Task: estimate the DFT (r2SCAN) result for Zr2Sn (I4/mmm, #139).
Answer: single-crystal elastic constant C13 74.47 GPa, single-crystal elastic constant C33 167.0 GPa, single-crystal elastic constant C44 78.95 GPa and Poisson's ratio (Voigt–Reuss–Hill average) 0.292

Task: estimate the DFT (PBEsol) result for CaIrRhO6 (P312, #149).
Answer: single-crystal elastic constant C13 67.27 GPa, single-crystal elastic constant C33 92.45 GPa, single-crystal elastic constant C44 42.32 GPa, highest spin magnetic moment among all atomic sites 0.619 μB, Poisson's ratio (Voigt–Reuss–Hill average) 0.320 and aggregate compressional wave velocity VP 5.000 km/s

Task: estimate the GAM result for Be2CdZnO4 (P3m1, #156).
Answer: single-crystal elastic constant C13 89.76 GPa, single-crystal elastic constant C33 313.6 GPa, single-crystal elastic constant C44 34.01 GPa, Poisson's ratio (Voigt–Reuss–Hill average) 0.362, aggregate compressional wave velocity VP 5.963 km/s and polycrystalline shear wave velocity 2.772 km/s

Task: estimate the WC result for KLiSe (P-6m2, #187).
Answer: single-crystal elastic constant C13 7.49 GPa, single-crystal elastic constant C33 38.62 GPa, single-crystal elastic constant C44 11.35 GPa, Poisson's ratio (Voigt–Reuss–Hill average) 0.232, aggregate compressional wave velocity VP 4.066 km/s and polycrystalline shear wave velocity 2.403 km/s

Task: estimate the DFT (PBEsol) result for ZrTaC (R3m).
Answer: single-crystal elastic constant C13 116.0 GPa, single-crystal elastic constant C33 309.2 GPa, single-crystal elastic constant C44 22.67 GPa, directionally averaged bare plasma frequency 4.683 eV, Drude ħω_p (ab-plane component) 4.399 eV and Drude plasma energy ħω_p along the c axis 5.204 eV

Q: What does DFT (PBEsol) give for CsBiS2 (R-3m, #166)?
A: The single-crystal elastic constant C13 is 28.44 GPa, the single-crystal elastic constant C33 is 75.32 GPa, the single-crystal elastic constant C44 is 26.28 GPa, the Poisson's ratio (Voigt–Reuss–Hill average) is 0.267, the aggregate compressional wave velocity VP is 3.550 km/s and the polycrystalline shear wave velocity is 2.002 km/s.

Task: estimate the GFN1-xTB (tight binding) result for BeAg2Br4 (I-42m, #121).
Answer: single-crystal elastic constant C13 18.60 GPa, single-crystal elastic constant C33 30.13 GPa, single-crystal elastic constant C44 5.94 GPa, Poisson's ratio (Voigt–Reuss–Hill average) 0.392, aggregate compressional wave velocity VP 2.370 km/s and polycrystalline shear wave velocity 1.000 km/s

Q: What does HISS give for Sr3VPO8 (R3m, #160)?
A: The single-crystal elastic constant C13 is 62.76 GPa, the single-crystal elastic constant C33 is 210.2 GPa, the single-crystal elastic constant C44 is 38.86 GPa, the Poisson's ratio (Voigt–Reuss–Hill average) is 0.305, the aggregate compressional wave velocity VP is 5.766 km/s and the polycrystalline shear wave velocity is 3.054 km/s.